Within DFT-r2SCAN, K<sub>2</sub>Co<sub>3</sub>S<sub>4</sub> in Fddd is found to have a formation energy of -0.81 eV per atom.